Within ωB97M-V//r2SCAN+rVV10, the reaction Sc(acnac)2* + F* + Hacnac(g) → Sc(acnac)3* + HF(g) (acnac = 4-iminopent-2-en-2-olate) at a top Sc atom (originally bonded to 5 F) on ScF₃(100) at its fivefold site (1.62 nm² surface cell) (remark: not checked against measurements; a state may be metastable; crowded by its periodic images; includes a rearrangement of the surface) is found to have a ΔE_rxn for the ligand-uptake step of 0.61 eV.
The reaction Co(acac)* + F* + Sn(acac)2(g) → Co(acac)2* + SnF(acac)(g) at a top Co atom (originally bonded to 5 F) on CoF2(110) (1.25 nm² cell) was studied in r2SCAN+rVV10 (remark: not checked against measurements; crowded by its periodic images), where its ΔE_rxn for the ligand-uptake step equals 0.07 eV.